DFT results

We ran CCSD(T)//PBE0-D3(BJ) on the gas-phase reaction Nb(NMe2)5 + H2 → NbH(NMe2)4 + HNMe2 (remark: not checked against measurements) and found that its ΔH_298K for the reaction is 61.6 kJ/mol.
When tetrakis(dimethylamido)titanium adsorbed on a full inhibitor layer of acetic acid (bound by AcOH → C2H3O2* + ½ H2; 7.6 per nm²), less one molecule per cell, on bare Ru(0001) (1.57 nm² cell, gas at 10 Pa) is calculated with transition-state theory on optB88-vdW//r2SCAN+rVV10 (remark: not checked against measurements; with estimated vibrations), the log10 of the equilibrium fractional coverage by the intact molecule at 250 °C, ignoring reactions is -8.5.
We ran r2SCAN+rVV10 on the reaction Al-O + CH3OH → Al-OCH3 + H-O of one molecule with one Al-O bond in non-crystalline Al2O3 (single 1.73 Å bond picked for low TS energy, attacked Al 4-fold coordinated by O, leaving O 3-fold coordinated by Al with its other bonds at 127° and 134° to this one) (remark: this method missed its lab check on reaction energies; a learned potential made the glass; other bonds change too; the search is unsure in glasses with a metal; the attacked bond doesn't fully break; includes a lasting rearrangement of the glass) and found that its change in Gibbs free energy on reaction at 1 bar per gaseous species and 25 °C is 1.37 eV, its change in Gibbs free energy on reaction at 1 bar per gaseous species and 400 °C is 2.13 eV and its change in Gibbs free energy on reaction at 1 bar per gaseous species and 900 °C is 3.10 eV.
We ran transition-state theory on optB88-vdW//r2SCAN+rVV10 on the reaction Ru(EtCp)2 → C14H17Ru* + H* (by C-H scission, on the surface's metal atoms; Ru(EtCp)2 = bis(ethylcyclopentadienyl)ruthenium) at a full inhibitor layer of butylphosphonic acid (bound by BuPO3H2 → PC4H10O3* + ½ H2; 5.6 per nm²) on clean (100)-oriented TiN surface (1.78 nm² supercell, gas pressure 10 Pa) (remark: not checked against measurements; a surface atom is drawn up, over an unknown barrier; from a constrained structure, not a true saddle; its electronic state is in doubt; the final products' energy is unknown; with estimated vibrations) and found that its lg(r_net / s⁻¹) per site, competing pathways excluded, T = 150 °C is -110.2, its lg(r_net / s⁻¹) per site, competing pathways excluded, T = 250 °C is -89.3 and its lg(r_net / s⁻¹) per site, competing pathways excluded, T = 350 °C is -75.1.
We ran PBEsol on r2SCAN+rVV10 geometries on a free-standing Hf0.5Zr0.5O2 slab (parent phase: tetragonal P42/nmc, orientation: (101), cation layers: 5) (indexing basis (a, b, c) = (3.6, 3.6, 5.2) Å, interleaved Hf and Zr planes, ε_∥ = -3% (biaxial), both faces bare) (remark: not checked against measurements) and found that its γ_surf (mean of both faces, relative to the equally strained crystal) is 1.1 J m-2, its formation energy from unstrained monoclinic (P21/c) bulk is 405.1 meV per cation, its energy of the corresponding bulk at the same strain with respect to unstrained monoclinic (P21/c) bulk is 109.7 meV per cation and its E_vac at the face with positive polarisation charge referenced to E_vac at the face with negative polarisation charge is -0.52 eV.
We ran RPBE on a Si dangling bond (backed by three C) near the interface of SiO2 on the polar faces of 4H-SiC (0.8 Å into the 4H-SiC from interface 1, the Si face, (0001), of 4H-SiC against SiO2, total charge 0, reaction: Si-Cl + H2O → Si-OH + HCl) (remark: one path at one site in one model; an end point may not be fully relaxed; the path dips below its end; not checked against measurements) and found that its reverse reaction barrier is 1.71 eV and its ΔE_rxn is -0.14 eV.
When missing O atom with N added, near the boundary of amorphous Al2O3 on amorphous InGaZn4O7 (1.0 Å into the a-InGaZn4O7 from interface 1) is calculated with HSE06 (remark: one site in one model), the net spin moment of the cell at charge +2 is 1 μ_B, the nearest-neighbor distance of the N atom, to O, charge state +2 is 1.308 Å, the intrinsic atomic orbital charge, N atom, q = +2 is -0.43 e and the highest Hirshfeld atomic spin density, on N, q = +2 is 0.60 μ_B.
We ran harmonic transition-state theory on rev-vdW-DF2 on splitting of CHCCH* into co-products CHC* and CH* on the (110) face of molybdenum (remark: this method missed its lab check on barriers) and found that its log10 k_fwd (s⁻¹) at 200 °C is 7.9, its log10 k_fwd (s⁻¹) at 300 °C is 8.9, its log10 k_fwd (s⁻¹) at 400 °C is 9.5 and its log10 of the reverse reaction rate per site in s⁻¹ at unit coverages and 300 °C is 1.5.
When the gas-phase dissociation WO2Et2⁻ → WO2Et + C2H5⁻ is calculated with ωB97M-V//ωB97X-D3(BJ) (remark: not checked against measurements), the reaction energy for dissociation at 0 K is 4.77 eV.
We ran LDA on the 8-formula-unit SrTiO3 perovskite supercell with 7 Sn substituted for Ti (single stress-free SQS, space group P-1, pseudocubic axes a ≤ b ≤ c, single-domain response at 0 K and constant strain) (remark: the same calculation in r2SCAN+rVV10 missed its lab check; omits the quantum motion that keeps real SrTiO3 non-polar) and found that its lowest principal static dielectric constant is 18.6, its intermediate principal value of the static permittivity tensor is 19.8 and its static dielectric constant ε_s (largest principal component) is 22.2.
When MoCl5 adsorbed on methylated amorphous SiO2 (a model of SiOCH), with 2.8 Si-CH3 and 1.4 OH per nm² (1.45 nm² cell) is calculated with r2SCAN+rVV10 (remark: one patch of a glass that a learned potential made; the slab may have a lower form), the d_min(Mo_molecule–O_surface) is 2.27 Å, the d_min(Cl_molecule–H_surface) is 2.47 Å, the maximum adsorption-induced Mo–Cl bond stretching in the molecule is 5 % and the Q_Bader(adsorbate) is -0.06 e.
We ran r²SCAN on an O atom (bonded to 1 In, 2 Ga and 1 Zn; 3.21 Å from the defect) at interstitial H (charge -1; as H on metal; nearest metals Ga at 1.7 Å, Zn at 1.7 Å, Zn at 2.8 Å, Ga at 3.1 Å and Zn at 3.2 Å) in amorphous InGaZnO4 (a-InGaZnO4) (remark: not checked against measurements; a learned potential made the glass; usually not the lowest form at this charge; without the cell's charged background, about 0.2 eV higher per unit of positive charge; with the core hole its sign may differ) and found that its initial-state contribution to the O 1s binding energy shift from the average over O atoms in the defect-free film is -0.34 eV and its defect-induced initial-state shift in the O 1s binding energy of the same atom is -0.23 eV.
When the band of the wag of CH2 bonded to C and N (3 modes per cell) at the reacting site after the step Si-H* + Hf(NEtMe)4 → Si-Hf(NEtMe)3* + HNEtMe on H-terminated Si(111) (one H per surface Si atom) (in-plane cell area of 1.2 nm²) is calculated with r2SCAN+rVV10 (remark: the product may have lower forms), the intensity-weighted ⟨ν̃_harm⟩ is 1363 1/cm.
When the reaction of aqueous HCl with Ga(OH)2(H2O)-OSn(OH)3 (a model cluster for oxides of In, Ga, Zn or Sn, including IGZO and ITO) that breaks the Ga-O bond (extra explicit H2O: 3, etchant: 1 mol/L, preassociated, pathway: metal binds incoming ligand first) is calculated with r2SCAN-D4/SMD//B3LYP-D4 (remark: this method missed its lab check; the vibrations don't confirm a saddle; the metal has fewer neighbors than in many solids, so may react far more easily than its film; the metal may hold too few waters; ωB97M-V's barriers on metals are below measured ones; forms with a further bridge, which can be much lower, were left out), the ΔG‡(25 °C, largest rise from reactants or any earlier minimum) is 19.9 kJ/mol and the log₁₀(k_TST/s⁻¹) per bond (25 °C, [preassociated etchant] = 1 M) is 9.3.
We ran binary-encounter-Bethe (BEB) theory on Hartree-Fock orbitals with an ωB97M-V threshold on gaseous Ti(allyl)Cl3 (name: (allyl)trichlorotitanium) (remark: not checked against measurements; Hartree-Fock's electronic state may differ from DFT's) and found that its σ_ion (total, electron impact, 70 eV) is 18.9 Å², its σ_ion (total, electron impact, 100 eV) is 18.4 Å², its σ_ion (total, electron impact, 200 eV) is 14.5 Å², its σ_ion (total, electron impact, 500 eV) is 8.49 Å² and its σ_ion (total, electron impact, 1000 eV) is 5.14 Å².
We ran LC-ωPBE-D3(BJ)/SMD//B3LYP-D4 on the aqueous cleavage of the Si-C bond of Si(NH2)3-CH2SiH3 (a cluster model of SiCN) by acid hydrolysis with H3O⁺ (3 further explicit waters, etchant at 1 mol/L, associative path) (remark: this method missed its lab check) and found that its Gibbs free energy of the reactant complex relative to the separated reactants at 25 °C is -30.2 kJ/mol, its free energy of TS1 with respect to the isolated reactants at 25 °C (Si–O formation with 2 H transfers) is 20.6 kJ/mol, its free-energy difference at 25 °C (first intermediate, an adduct, minus separated reactants) is -87.2 kJ/mol, its Gibbs free energy change from the free reactants to the second transition state (formation of the Si–O bond and 2 hydrogen transfers) at 25 °C is -10.4 kJ/mol, its G(INT2, adduct) − G(separated reactants) at 25 °C is -92.4 kJ/mol and its Gibbs energy of the third transition state relative to the separated reactants (Si-C breaks and H transfer, 25 °C) is 54.4 kJ/mol.